gas-phase dissociation IrCp(NMe3) → IrCp + NMe3 by ωB97M-V//ωB97X-D3(BJ) (remark: not checked against measurements) → bond dissociation energy at 0 K 1.78 eV
dissociation of WO2F2 into WOF2 and O in the gas phase by ωB97M-V//ωB97X-D3(BJ) (remark: not checked against measurements) → bond dissociation energy at 0 K 6.85 eV
gas-phase dissociation GaCl(NMe2) → GaCl + NMe2 by CCSD(T)//ωB97X-D3(BJ) (remark: not checked against measurements) → bond dissociation energy at 0 K 0.90 eV
dissociation of Ge2H6 into GeH2(GeH3) and H in the gas phase by CCSD(T)//ωB97X-D3(BJ) (remark: not checked against measurements) → bond dissociation energy at 0 K 3.51 eV
gas-phase dissociation RhCp(CO)(PH3) → RhCp(CO) + PH3 by B2GP-PLYP-D3(BJ)//ωB97X-D3(BJ) (remark: not checked against measurements; a ground state's spin is unsure) → bond dissociation energy at 0 K 2.28 eV
dissociation of PdOCl into PdO and Cl in the gas phase by CCSD(T)//ωB97X-D3(BJ) (remark: not checked against measurements) → bond dissociation energy at 0 K 3.12 eV
the gas-phase dissociation TiCl3(NHMe) → TiCl2(NHMe) + Cl by CCSD(T)//ωB97X-D3(BJ) (remark: not checked against measurements; some of this molecule's thresholds have a large triples correction) → bond dissociation energy at 0 K 4.22 eV
the gas-phase dissociation WF2Cl3 → WFCl3 + F by PBE0-D3(BJ)//ωB97X-D3(BJ) (remark: not checked against measurements) → bond dissociation energy at 0 K 4.50 eV